First-principles data

formula & case & theory & remark & result \\
\hline
amorphous In-Zn oxide (In:Zn = 1:3) & In atom (bonded to 6 O; 3.25 Å from the defect) at interstitial H (charge +1; as a hydroxyl; nearest metals Zn at 2.4 Å, Zn at 2.5 Å, Zn at 2.5 Å, Zn at 2.5 Å and In at 2.6 Å) & r2SCAN meta-GGA & not checked against measurements; a learned potential made the glass; without the cell's charged background, about 0.2 eV higher per unit of positive charge; with the core hole its sign may differ & In 1s binding energy shift without final-state effects, relative to the In average in the defect-free film -0.12 eV; initial-state chemical shift of the In 1s XPS binding energy from the same atom's defect-free value -0.01 eV \\
a-InGaZnO4 cooled at a rate of 270 × 10¹² K/s & Ga atom (bonded to 4 O at 1.84 to 1.94 Å), sample 2, generated by quenching, no defect introduced & r2SCAN with semicore states & such values missed their lab check; a learned potential made the glass; the sign means little, as η is near 1 & ⁷¹Ga QCC (C_Q) 31.2 MHz \\